LaNiB (P2_13) by DFT-r2SCAN => D_calc 7.19 g/cc, E_hull (compound itself excluded from the hull) 86 meV atom⁻¹, cohesive energy of the solid 5.27 eV/atom, total density of states (TDOS) at E_F 0.38 per eV per atom
Zn3Au2F12 (P-1), ISPIN = 1 by DFT-r2SCAN => D_calc 6.02 g/cc, cohesive energy of the solid 3.13 eV/atom
Mn2GeTaSe6 (P3m1) by r²SCAN+rVV10 => D_calc 6.57 g/cc, E_hull (compound itself excluded from the hull) 90 meV atom⁻¹, cohesive energy of the solid 4.21 eV/atom, total density of states (TDOS) at E_F 0.19 per eV per atom
MnRhZrO5 (P2_1/c) by r²SCAN+U => D_calc 6.33 g/cc, E_hull (compound itself excluded from the hull) 30 meV atom⁻¹